{"formula": "Si-H bond of Si(SiH₃)₂(OH)-H, a cluster model of Si, cleaved in water by OH⁻ with N(CH₃)₄⁺", "case": "explicit solvation by 3 extra waters, 1 molar etchant in preassociated form, associative channel", "xc": "PBE0-D3(BJ)/SMD//B3LYP-D4", "remark": "this method missed its lab check; in ωB97M-V/SMD it lies below a neighboring minimum, so is no barrier from that side", "free energy of the third activated complex (H transfer) relative to the sum of the individual reactant free energies at 25 °C [kJ/mol]": 8.9}
{"formula": "In–As bond cleavage in In(OH)₂(H₂O)-AsH₂ (a cluster model of InAs) by HF in aqueous solution", "case": "1 M etchant, 3 more waters treated explicitly, bond from the metal to the incoming group forms first", "xc": "r²SCAN-D4/SMD//B3LYP-D4", "remark": "this method missed its lab check; in ωB97M-V/SMD it lies below a neighboring minimum, so is no barrier from that side; includes the metal's uptake of water; the metal may hold too few waters", "free energy of the third transition state (In-As bond breaking) with respect to the isolated reactants at 25 °C [kJ/mol]": 12.7}
{"formula": "Si-H bond scission in SiF₃-H by HF₂⁻ with NH₄⁺ in water", "case": "explicit solvation by 3 extra waters, 1 molar etchant in preassociated form, associative channel", "xc": "PBE0-D3(BJ)/SMD//B3LYP-D4", "remark": "this method missed its lab check; in ωB97M-V/SMD it lies below a neighboring minimum, so is no barrier from that side", "G(TS3, Si-O breaking + H transfer) − G(separated reactants) at 25 °C [kJ/mol]": -0.4}
{"formula": "aqueous-phase reaction of H2O with Ge(OH)₂F-GeH₃ (Ge cluster model) that breaks the Ge-Ge bond", "case": "associative mechanism, in pure water, 3 extra water molecules treated explicitly", "xc": "r²SCAN-D4/SMD//B3LYP-D4", "remark": "this method missed its lab check; in ωB97M-V/SMD it lies below a neighboring minimum, so is no barrier from that side", "free energy of the third activated complex (H transfer) relative to the sum of the individual reactant free energies at 25 °C [kJ/mol]": 138.9}
{"formula": "H₂F₃⁻-induced splitting of the Si–N bond of the water-solvated silicon nitride cluster Si(NHSiH₃)₂(NH₂)-NHSiH₃", "case": "3 additional explicit water molecules, 1 M etchant, associative mechanism", "xc": "LC-ωPBE-D3(BJ)/SMD//B3LYP-D4", "remark": "this method missed its lab check", "free energy of the third transition state (Si-N bond breaking) with respect to the isolated reactants at 25 °C [kJ/mol]": 3.7, "G_rel of the product complex (25 °C, reference: infinitely separated reactants) [kJ/mol]": -69.2}
{"formula": "the aqueous cleavage of the Si-Si bond of SiF3-Si(SiH3)2GeH3 (a cluster model of SiGe) by F⁻", "case": "3 further explicit waters, etchant at 1 mol/L, associative path", "xc": "ωB97M-V/SMD//B3LYP-D4", "remark": "this method missed its lab check; the vibrations don't confirm a saddle", "ΔG_TS3 relative to the separated reactants, Si-Si cleavage, 25 °C [kJ/mol]": 15.7}
{"formula": "H₃O⁺-assisted hydrolysis of Si(OH)₃–CH₃ (a cluster mimicking low-k organosilica) at the Si–C bond in water", "case": "1 M etchant, +4 explicit H2O, dissociative route", "xc": "LC-ωPBE-D3(BJ)/SMD//B3LYP-D4", "remark": "this method missed its lab check; no saddle was found, so a constrained structure stands in for it; probably too high, as the hydronium must stay beside the bond", "ΔG‡(TS3) relative to separated reactants (Si–O formation + 2 H transfers, 25 °C) [kJ/mol]": 152.4}
{"formula": "aqueous-phase hydrolysis of the Si-O linkage by H₃O⁺ in the SiF₃-OSiH₃ cluster representing SiO₂", "case": "2 additional explicit water molecules, 1 M etchant, associative mechanism", "xc": "DLPNO-CCSD(T)/CBS//B3LYP-D4 plus ωB97M-V/SMD solvation", "remark": "this method missed its lab check; in ωB97M-V/SMD it lies below a neighboring minimum, so is no barrier from that side; probably too high, as the hydronium must stay beside the bond", "free energy of the third transition state (Si-O bond breaking) with respect to the isolated reactants at 25 °C [kJ/mol]": 68.1}
{"formula": "aqueous hydrolysis of the Si-O bond of Si(NH₂)(OH)₂-OSiH₃ (SiON cluster model) assisted by H₃PO₄", "case": "3 additional explicit water molecules, 1 M etchant, associative mechanism", "xc": "ωB97M-V/C-PCM//B3LYP-D4", "remark": "this method missed its lab check; no saddle was found, so a constrained structure stands in for it", "G(TS3, Si-O breaking + H transfer) − G(separated reactants) at 25 °C [kJ/mol]": 43.9}
{"formula": "W-N bond breaking by aqueous H₃PO₄ etchant on surface-oxidized W nitride (surface cluster model WO₂(OH)-NHWO₂OH)", "case": "1 M etchant, 3 more waters treated explicitly, bond from the metal to the incoming group forms first", "xc": "PBE0-D3(BJ)/SMD//B3LYP-D4", "remark": "this method missed its lab check; the vibrations don't confirm a saddle; includes the metal's uptake of water; the metal may hold too few waters; forms with a further bridge, which can be much lower, were left out", "free energy of the third transition state (W-N bond breaking) with respect to the isolated reactants at 25 °C [kJ/mol]": -23.2}
{"formula": "acidic H₃O⁺-promoted hydrolysis of Ge(OH)₃-GeH₃ in water breaking the Ge-Ge bond (cluster model of Ge)", "case": "3 additional explicit water molecules, 1 M etchant, associative mechanism", "xc": "ωB97M-V/C-PCM//B3LYP-D4", "remark": "this method missed its lab check; in ωB97M-V/SMD it lies below a neighboring minimum, so is no barrier from that side; probably too high, as the hydronium must stay beside the bond", "free energy of the third transition state (2 hydrogen transfers) relative to the isolated reactants at 25 °C [kJ/mol]": 202.4}
{"formula": "Si–N bond cleavage in Si(NHSiH₃)F₂-NHSiH₃ (a silicon nitride cluster model) by OH⁻ with N(CH₃)₄⁺ in aqueous solution", "case": "explicit solvation by 3 extra waters, 1 molar etchant in preassociated form, associative channel", "xc": "ωB97M-V/C-PCM//B3LYP-D4", "remark": "this method missed its lab check; in ωB97M-V/SMD it lies below a neighboring minimum, so is no barrier from that side", "G(TS3, Si-N breaking + H transfer) − G(separated reactants) at 25 °C [kJ/mol]": -14.7}
{"formula": "aqueous-phase hydrolysis of the Si-N linkage by H₃O⁺ in the SiF₃-N(CH₃)SiH₃ cluster representing SiCN", "case": "3 additional explicit water molecules, 1 M etchant, associative mechanism", "xc": "r²SCAN-D4/SMD//B3LYP-D4", "remark": "this method missed its lab check; in ωB97M-V/SMD it lies below a neighboring minimum, so is no barrier from that side", "free energy of the third activated complex (H transfer) relative to the sum of the individual reactant free energies at 25 °C [kJ/mol]": 5.7}
{"formula": "the aqueous cleavage of the In-Sb bond of InCl2(H2O)-SbH2 (a cluster model of InSb) by HBr", "case": "3 further explicit waters, etchant at 1 mol/L, its parts already together, a path on which the metal first binds the new group", "xc": "ωB97M-V/SMD//B3LYP-D4", "remark": "this method missed its lab check; includes the metal's uptake of water; the metal may hold too few waters", "free energy of the third transition state (In-Sb bond breaking) with respect to the isolated reactants at 25 °C [kJ/mol]": 16.9}
{"formula": "Ga–P bond cleavage in Ga(OH)₂(H₂O)-PH₂ (a cluster model of GaP) by HF in aqueous solution", "case": "1 M etchant, no further explicit water, pathway beginning with the metal binding the incoming group", "xc": "DLPNO-CCSD(T)/CBS//B3LYP-D4 plus ωB97M-V/SMD solvation", "remark": "this method missed its lab check; in ωB97M-V/SMD it lies below a neighboring minimum, so is no barrier from that side; includes the metal's uptake of water; the metal may hold too few waters", "free energy of the third transition state (Ga-P bond breaking) with respect to the isolated reactants at 25 °C [kJ/mol]": -26.9}
{"formula": "the aqueous cleavage of the Si-Si bond of SiH2F-SiH3 (a cluster model of silicon) by water (helped by H3PO4)", "case": "3 further explicit waters, etchant at 1 mol/L, associative path", "xc": "ωB97M-V/C-PCM//B3LYP-D4", "remark": "this method missed its lab check; in ωB97M-V/SMD it lies below a neighboring minimum, so is no barrier from that side", "free energy of the third transition state (2 hydrogen transfers) relative to the isolated reactants at 25 °C [kJ/mol]": 96.9}
{"formula": "the aqueous cleavage of the Zr-O bond of Zr(OH)3-OZr(OH)3 (a cluster model of ZrO2) by HF", "case": "1 further explicit water, etchant at 1 mol/L, a path on which the metal first binds the new group", "xc": "ωB97M-V/C-PCM//B3LYP-D4", "remark": "this method missed its lab check; no saddle was found, so a constrained structure stands in for it; includes the metal's uptake of water; the metal may hold too few waters; forms with a further bridge, which can be much lower, were left out", "free energy of the third transition state (Zr-O bond breaking) with respect to the isolated reactants at 25 °C [kJ/mol]": -35.3}
{"formula": "the aqueous cleavage of the Si-O bond of Si(OH)2F-OSiH3 (a cluster model of SiO2) by HF2⁻", "case": "2 further explicit waters, etchant at 1 mol/L, associative path", "xc": "LC-ωPBE-D3(BJ)/SMD//B3LYP-D4", "remark": "this method missed its lab check; no saddle was found, so a constrained structure stands in for it", "free energy of the third transition state (Si-O bond breaking) with respect to the isolated reactants at 25 °C [kJ/mol]": 37.4}
{"formula": "aqueous Si-N bond cleavage of Si(NH₂)₂-NH in the Si(NH₂)₂NH(SiH₂NH)₃ ring (silicon nitride cluster model) by water", "case": "associative mechanism, in pure water, 3 extra water molecules treated explicitly", "xc": "PBE0-D3(BJ)/SMD//B3LYP-D4", "remark": "this method missed its lab check; in ωB97M-V/SMD it lies below a neighboring minimum, so is no barrier from that side", "free energy of the third activated complex (H transfer) relative to the sum of the individual reactant free energies at 25 °C [kJ/mol]": 31.6}